r²SCAN+rVV10 gives an ultrathin sheet of Ni$_{5}$GaSe$_{2}$ (space group I4/mmm) (1 monolayer) an electronic density of states near the Fermi level (within about 0.2 eV) of 0.468 states/eV per atom.
DFT-r2SCAN predicts that a (111)-oriented slab of YbTl$_{3}$ (~8 Å thick, outermost Tl replaced by Pt) (remark: doubtful) has an electronic density of states near the Fermi level (within about 0.2 eV) of 0.417 states/eV per atom.
rev-vdW-DF2 gives SrRhAuGa$_{2}$ (space group P4/nmm) an electronic density of states near the Fermi level (within about 0.2 eV) of 0.434 states/eV per atom.
r²SCAN+D3(BJ) gives RuRhAlSi (space group F-43m) an electronic density of states near the Fermi level (within about 0.2 eV) of 0.292 states/eV per atom and a ⟨v$_{F}$⟩ of 3.969 10⁵ m/s.
DFT-r2SCAN predicts that the (001) surface of HfTaAg (space group P4/nmm) (9.6 Å film) has an electronic density of states near the Fermi level (within about 0.2 eV) of 1.246 states/eV per atom.
DFT (LDA) predicts that a (001)-oriented slab of Nb$_{2}$W (~10 Å thick) has an electronic density of states near the Fermi level (within about 0.2 eV) of 1.324 states/eV per atom.
DFT-HSE06 gives the (001) surface of Pt2Cu13 (space group P-1) (10.9 Å film) an electronic density of states near the Fermi level (within about 0.2 eV) of 0.237 states/eV per atom.
SCAN+rVV10 predicts that Ca$_{3}$NiAl$_{3}$Si$_{2}$ (space group P-62m) (remark: doubtful) has an electronic density of states near the Fermi level (within about 0.2 eV) of 0.435 states/eV per atom.